Calculations on B2AsP in Cm, No. 8 with LDA yield a formation energy referenced to the P63mc phases of BP and BAs of 15.55 meV atom⁻¹.